| crystal | symmetry | system | theory | remark | result |
|---|---|---|---|---|---|
| tetragonal C17 Si15 | P-42m | - | r2SCAN meta-GGA | - | volume 10.0 Å^3/atom |
| tetragonal Be1 Li4 O8 Pr2 Si1 | P-42m | - | r2SCAN meta-GGA | 4f levels left out | calculated bandgap energy 4.52 eV |
| rhombohedral Cu3 Hf1 O12 Ta3 | R-3 | - | r2SCAN meta-GGA | - | B0 153 GPa |
| monoclinic NH4C2HO4N6 | P21/c | - | r2SCAN+rVV10 | - | E_form -0.16 eV/atom |
| hexagonal Al1 B4 Mg2 Na1 | P63/mmc | - | r2SCAN meta-GGA | - | ρ 2.33 g cm⁻³; ΔE vs. competing phases 83 meV/atom; cohesive energy 4.16 eV/atom; density of states at the Fermi energy 0.20 per eV per atom |
| triclinic Ag7 Al7 F32 Mo1 Rb1 | P1 | - | r2SCAN meta-GGA | the magnetic order is undecided | net magnetization 0.06 μB/atom |
| NiO2 | R-3m | neutral O vacancy | r2SCAN+U | - | M_tot(with vacancy) − M_tot(pristine) 0.00 μ_B |
| Ca2Sc3HfO8 | Pmn21 | (011) surface | r2SCAN meta-GGA | - | E_surf 1.27 J/m^2 |
| cubic Mg2 Se8 Sn3 | P213 | - | r2SCAN+rVV10 | - | shear elastic modulus 21 GPa; modulus of elasticity 54 GPa |
| rhombohedral B8 Tl2 Y5 | R-3m | - | r2SCAN+rVV10 | - | E_form -0.56 eV/atom |
| orthorhombic Al1 Pt3 Si5 | Imm2 | - | r2SCAN meta-GGA | - | net magnetization 0.00 μB/atom |
| orthorhombic As1 Cs3 Se3 W1 | Pnma | - | r2SCAN meta-GGA | - | E_form -0.99 eV/atom |